{"formula": "orthorhombic Ti-Ta-Al compound TiTaAl₄", "sg": "Amm2, No. 38", "case": "neutral Vac(Al) center (site 1 of 4), periodic cell with 36 atoms", "xc": "DFT (LDA)", "DOS near E_F (about ±0.4 eV) [states/eV per atom]": 0.438}